Calculated properties

Task: estimate the r2SCAN+U result for the (100) surface of CrTiMoO6 in P42nm (ending in 3 O over CrTiMo).
Answer: E_SS − E_V (filled surface states) 0.48 eV and isotropic part of the surface stress tensor (positive for tension) 1.0 N/m

Task: estimate the hybrid DFT (HSE06) result for a V_O-V_Sc pair in C-type Sc2O3.
Answer: binding energy of the complex ((V_O-V_Sc)′ formed from V_O^•• + V_Sc′′′, > 0 is attractive) 2.56 eV, binding energy of the complex ((V_O-V_Sc)′′ formed from V_O^• + V_Sc′′′, > 0 is attractive) 1.34 eV and binding energy of the complex ((V_O-V_Sc)′′′ formed from V_O^× + V_Sc′′′, > 0 is attractive) 0.15 eV

Q: What does r2SCAN+rVV10 with HSE06 band edges give for the V_Cd defect in HgCdTeSe in R3m (growth conditions most conducive to defect formation)?
A: The formation energy (charge 0, Fermi level at VBM) is 1.33 eV, the formation energy (charge -1, Fermi level at VBM) is 1.36 eV and the formation energy (charge -2, Fermi level at VBM) is 1.46 eV.

Q: What does hybrid DFT (HSE06) give for a Si_Zr-Ti_Zr pair in monoclinic ZrO2 in P21/c (remark: some electrons of Si_Zr–Ti_Zr(-2) may be the host's own; another spin is within 0.1 eV)?
A: The net spin moment at charge -2 is 0 μ_B.